Calculated properties

With HSE06 hybrid DFT, we obtain for Ba3Al2Zn in P4/mmm an elastic stiffness constant C33 of 30.31 GPa, an elastic stiffness constant C44 of 20.86 GPa and a polycrystalline Poisson's ratio ν (Hill average) of 0.259. With DFT-LDA, we obtain for Na2SrBiF in P4/mmm an elastic stiffness constant C33 of 86.00 GPa, an elastic stiffness constant C44 of 23.70 GPa, a polycrystalline Poisson's ratio ν (Hill average) of 0.204, a longitudinal acoustic velocity (polycrystalline average) of 3.837 km/s, a shear sound speed (polycrystalline) of 2.340 km/s and a Debye characteristic temperature from elastic data of 271.7 K.